Cu3AsS4 [Pmn21], (110) surface | r2SCAN+rVV10 | IP: 5.0 eV
BeSiN2 (beryllium silicon nitride) [#115], (112) facet | r2SCAN meta-GGA | IP: 6.4 eV
Pm2Zr2O7 [Ama2], (110) surface | r2SCAN meta-GGA (remark: 4f levels left out) | IP: 6.1 eV
Cu3Ge2Nb2O12(010) surface [#12] | r2SCAN+U | IP: 6.4 eV
CaLaO4Y(001) surface [#62] | r2SCAN meta-GGA | IP: 5.3 eV
Cs2WO4 (caesium tungstate) [#62], (001) facet | r2SCAN+rVV10 | IP: 5.7 eV
CaMnTeO6 [P312], (0001) surface | r2SCAN+U | IP: 5.0 eV
zinc-blende AlAs [F-43m], (110) surface | r2SCAN meta-GGA | IP: 5.6 eV [observed: AlAs (F-43m): ionisation energy 6 eV]